| crystal | symmetry | case | functional | remark | result |
|---|---|---|---|---|---|
| triclinic O3W | - | V_{W}, 2i site at (0.25, 0.53, 0.72) | HSE | further charges may be stable | trap level Et − Ev (−2/−6) 2.49 eV; trap depth Ec − Et (−2/−6) 0.48 eV |
| NiV2Te2O10 | P-1 | (101) surface, ending in half a plane of Te over O | r2SCAN+U | - | local moment on the nickel atoms nearest the surface 1.67 μ_B |
| Cu2MgTiS4 | I-42m | Mg vacancy | r2SCAN with HSE06 band edges | further charges may be stable | trap level Et − Ev (0/−2) 0.37 eV; trap depth Ec − Et (0/−2) 1.58 eV |
| CuS2Sc | P3m1 | S_{i} | r2SCAN with HSE06 band edges | further charges may be stable | trap level Et − Ev (0/−2) 1.63 eV; trap depth Ec − Et (0/−2) 0.26 eV |
| ordered Mg0.5Hg0.25Zn0.25S | I-42m | V_{Hg} | HSE | further charges may be stable | trap level Et − Ev (+4/+2) 0.06 eV; trap depth Ec − Et (+4/+2) 2.73 eV; trap level Et − Ev (+2/−1) 1.08 eV; trap depth Ec − Et (+2/−1) 1.71 eV; trap level Et − Ev (−1/−2) 1.17 eV; trap depth Ec − Et (−1/−2) 1.62 eV |
| ilmenite-type O3TiZn | R-3 | O_{i} | HSE | - | zero-phonon line for electron capture in charge state +1 3.79 eV; relaxation energy E_rel (electron capture, initial charge +1) 1.33 eV; peak emission energy Eem for electron capture at charge +1 (if radiative) 2.46 eV; photoluminescence linewidth at 300 K for recombination of a conduction-band electron with the defect in charge state +1 0.81 eV |
| SnSr2 | Pnma | Sr_{i}, under the most favorable growth conditions for the defect | r2SCAN with HSE06 band edges | further charges may be stable | E_f(q = +2, EF = E_VBM) 1.21 eV; E_f(q = +1, EF = E_VBM) 1.77 eV; E_f(q = 0, EF = E_VBM) 2.36 eV |
| ordered Mg0.5Cd0.25Zn0.25O | I-42m | Li_{Cd} | r2SCAN with HSE06 band edges | further charges may be stable | number of unpaired spins in charge state 0 1; number of unpaired spins in charge state -1 0.00 |